Calculated properties

Q: What does DFT (r2SCAN) give for IrO4Rh (Cmm2)?
A: The cell volume per atom is 10 Å³/atom.

Q: What does DFT (r2SCAN) give for AlV3 (I4/m)?
A: The net spin moment is 0.0 μ_B/atom.